Within DFT (r2SCAN), oxygen interstitial close to the amorphous HfO2/amorphous In2O3 interface (at a depth of 1.4 Å in amorphous In2O3 from interface 1, bonded to 2 In + 1 O for q = +2 and to 4 In for q = -2) (remark: one site in one model; a metastable level in HSE06; the glass itself may hold the carrier; its depth differs with its charge; the same calculation in HSE06 missed its lab check) is found to have an Et − Ev (+1/0), a-In2O3 of 0.15 eV.